| formula | case | method | remark | log10(k_des/s⁻¹) of the gaseous product at 250 °C | log10 of the reactive sticking coefficient at 250 °C |
|---|---|---|---|---|---|
| amorphous SiO2 surface bearing 4.1 OH groups per nm² | reaction O-H* + Ru(EtCp)2 → O-Ru(EtCp)* + EtCpH (Ru(EtCp)2 = bis(ethylcyclopentadienyl)ruthenium) at a full inhibitor layer of benzotriazole (bound by benzotriazole + OH* → C6H4N3* + H2O; 2.1 per nm²), less one molecule per cell,, surface cell area 1.45 nm², p = 10 Pa | transition-state theory on rev-vdW-DF2//r2SCAN+rVV10 | not checked against measurements; one patch of a glass that a learned potential made; the reference layer relaxed to a lower form; the slab has a lower form; with estimated vibrations | 5.3 | -14.4 |